Formula & Space group & Case & Theory & Remark & Result \\
\hline
hydroxylated anatase TiO2(001), with 4.7 terminal OH per nm² & - & Cl atom (in Cl2HOTi; bonded to Ti; one of 2 alike) of the adsorbed product of the step O-TiCl3* + H2O → O-TiCl2(OH)* + HCl (earlier: TiCl4 binds at O-H and loses Cl as HCl), coverage 0.78 per nm² & HSE06 ΔSCF on r2SCAN+rVV10 geometries & not checked against measurements; the real surface's full reconstruction is left out; the product may have lower forms & Cl 2p3/2 XPS chemical shift referenced to the Cl atom bonded to Ti in the free TiCl₄ molecule -1.68 eV \\
CH₃CCHC(CH₂)O on the Al/Cu-terminated (101) facet of the θ phase of CuAl₂ & - & - & rev-vdW-DF2 & - & net QTAIM charge on the adsorbate -2.09 e; ΔΦ (after minus before adsorption) at one adsorbate per 1.41 nm² -0.46 eV; highest harmonic vibrational frequency of the adsorbate 3067 1/cm \\
non-crystalline In₂O₃ & - & In atom (bonded to 6 O at 2.09 to 2.43 Å), defect-free, melt-quenched sample 5 & LAK on r2SCAN geometries & such values missed their lab check, which had only other elements; a learned potential made the glass & C_Q(¹¹⁵In) -205 MHz \\
wurtzite aluminium nitride & - & Hf–Mg defect pair (HfAl–MgAl), minimum-energy configuration at every charge state & DD-r2SCAN & not checked against measurements & trace of the relaxation volume tensor for q = +1, EF at the VBM 13.1 Å^3; relaxation volume for q = +1, EF at the CBM 20.1 Å^3; change in formation energy per unit tensile biaxial strain in the (001) plane for charge state +1 with the Fermi level at the valence band maximum -287 meV/%; strain derivative of the defect formation energy for uniaxial stress along [100] (tensile strain positive), charge state +1, EF at the VBM, minimum over defect orientations -103 meV/%; upper limit over orientations of the formation energy vs. tensile strain slope, uniaxial stress along [100], charge +1, Fermi energy at the valence band edge -101 meV/% \\
amorphous ternary oxide containing indium and gallium in a mole ratio of 3 to 1 & - & In atom (bonded to 6 O at 2.13 to 2.35 Å), defect-free, melt-quenched sample 6 & r2SCAN with semicore states & such values missed their lab check, which had only other elements; a learned potential made the glass & C_Q(¹¹⁵In) 80 MHz \\
(110) face of GaP, otherwise bare & - & reaction PH3(g) + CH3* → PH2* + CH4(g) (exchange with a surface group; the molecule's H atom bonds to the surface group's C atom, and the rest of the molecule stays on the surface) at a surface Ga atom, hydrogen attached to an adjacent phosphorus atom, in-plane cell area 1.25 nm² & rev-vdW-DF2//r2SCAN+rVV10 & not checked against measurements & activation energy from the adsorbed state 1.10 eV; ΔE‡ relative to separated reactants 0.28 eV; reverse activation barrier Ea,r with respect to the adsorbed products 1.17 eV \\
orthorhombic RhSi (rhodium monosilicide) & Pnma & Pd on the Si site (PdSi), Δμi ≤ 0 and vacancy E_f ≥ 0 as the only bounds on the rich limits, no limits from other compounds & PBEsol on r2SCAN geometries & not checked against measurements & Pd impurity formation energy in the Rh-rich limit, referenced to bulk Pd 1.33 eV; Pd impurity formation energy in the Si-rich limit, referenced to bulk Pd 3.10 eV \\
gaseous In(NMe3) & - & name: (trimethylamine)indium & PBE0-D3(BJ)//ωB97X-D3(BJ) & not checked against measurements & EA (adiabatic, anion made up of loosely associated fragments) 0.13 eV; vertical detachment energy of the anion (weakly bound fragments) 0.45 eV \\
cubic HfN (hafnium mononitride) & Fm3̄m & one extra Au atom, on a N site, having kicked out the N atom & r2SCAN & - & partial charge on gold from Bader analysis -1.34 e; local magnetic moment on Au 0 μ_B; relaxation volume 29.8 Å^3; d_min(Au-N) 2.05 Å; d_min(Au-Hf) 2.45 Å \\
O-site vacancy in a low-density amorphous InGaZnO₄ model (5.53 g/cm³) & - & mean of the values at the individual sites & DD-PBE0 + transition-state theory with r2SCAN prefactors & a learned potential made the glass; not checked against measurements; in r2SCAN it would probably ionise first at most sites; a larger cell would probably lower r2SCAN's barrier at most sites & log10 vacancy hopping rate [s⁻¹], lowest-Ea jump, charge 0, 100 °C -12.3; log10 vacancy hopping rate [s⁻¹], lowest-Ea jump, charge 0, 400 °C -0.5 \\
Zn₀.₆₇Mg₀.₃₃O, layered hexagonal, buckling suppressed by constraint, Ca dopant on 4.17% of cation sites & - & cell and ions relaxed to zero stress, single Zn₃₀Mg₁₆Ca₂O₄₈ SQS cell & HSE06 on r2SCAN+rVV10 geometries & not checked against measurements & valence band edge relative to the wurtzite VBM, with levels aligned at the anions 0.33 eV; CBM offset from the wurtzite phase with alignment at the anions 0.12 eV \\
cubic VC (vanadium monocarbide) & Fm3̄m & B hopping between interstitial positions & r2SCAN + harmonic transition-state theory & not checked against measurements; run without spin, though r2SCAN would give the crystal moments; most of the impurity would be trapped at vacancies, so a measured diffusivity would be lower & log10 of the diffusion coefficient in m²/s at 100 °C -36.8; log10 of the diffusion coefficient in m²/s at 400 °C -23.2; log10 of the diffusion coefficient in m²/s at 800 °C -16.9; activation energy for diffusion from the Arrhenius slope at 400 °C 2.25 eV; base-10 logarithm of the Arrhenius prefactor for diffusion in m²/s at 400 °C -6.4 \\
HfZrO₄ (hafnium zirconate) & Pc & C–Y defect pair (CO–YZr), ordered alloy, ground-state structure in each charge state & r2SCAN & not checked against measurements & trace of the relaxation volume tensor for q = +2, EF at the VBM 12.2 Å^3; relaxation volume for q = +2, EF at the CBM 16.3 Å^3 \\
polar orthorhombic HfO₂ (space group 29) with cation-site Sc at 6.25% and compensating O vacancies on 1.56% of the O sublattice & - & Hf₃₀Sc₂O₆₃ SQS (one configuration), (111) film strained biaxially by 0%, collective polarization reversal with role reversal of polar and spacer layers & LDA & not checked against measurements & polarization reversal barrier 63.7 meV per formula unit; ΔE(reversed − initial), same dopant site occupancy 13.9 meV per formula unit; Psp (half the switching charge along c) 53.0 μC cm⁻² \\
alpha-gallium(III) nitride & - & Al–Cd defect pair (AlGa–CdGa), charge -1, atom: N with 1 Al at 1.84 Å, 2 Ga at 1.90 to 1.91 Å and 1 Cd at 2.19 Å, 1.8 Å from the defect & r2SCAN & - & N Bader charge q (ground state) -1.79 e; defect-induced change in the Bader charge on nitrogen -0.18 e \\
cubic diamond (carbon) & - & Mg–Si defect pair (MgC–SiC), charge -1, spin 1/2, about Cs symmetry, nucleus: Mg with 9 C at 1.80 to 2.22 Å and 1 Si at 2.22 Å, part of the defect, 1.8 Å from the atom with the most spin & r2SCAN on HSE06 geometries & the isotropic part lacks core polarization & isotropic part of the ²⁵Mg hyperfine tensor 4.09 MHz; axial component b of the ²⁵Mg hyperfine tensor (A∥ = A_iso + 2b) -2.07 MHz \\